Simulation summary

compound & symmetry & functional & result \\
\hline
Nb6NiSn2 & P-62m & r2SCAN & density of states at the Fermi energy including spin-orbit interaction 0.60 per eV per atom \\
Y$_{3}$RhIn$_{3}$Sn$_{2}$ & No. 189 & r2SCAN & density of states at the Fermi energy including spin-orbit interaction 0.27 per eV per atom \\
Ba$_{2}$ZnGa$_{3}$Sn$_{4}$ & No. 115 & r2SCAN & density of states at the Fermi energy including spin-orbit interaction 0.24 per eV per atom \\
Pd4BiSb & C2/m & r2SCAN & density of states at the Fermi energy including spin-orbit interaction 0.39 per eV per atom \\
Y$_{8}$P$_{3}$NTe$_{4}$ & No. 166 & r2SCAN & density of states at the Fermi energy including spin-orbit interaction 0.36 per eV per atom \\
BaRhIrCu & No. 160 & r2SCAN & density of states at the Fermi energy including spin-orbit interaction 0.61 per eV per atom \\
RuRh$_{2}$Pt & No. 12 & r2SCAN & density of states at the Fermi energy including spin-orbit interaction 1.03 per eV per atom; cohesive energy with SOC 5.45 eV atom⁻¹ \\
Y$_{3}$RuAl$_{3}$Sn$_{2}$ & No. 189 & r2SCAN & density of states at the Fermi energy including spin-orbit interaction 0.29 per eV per atom \\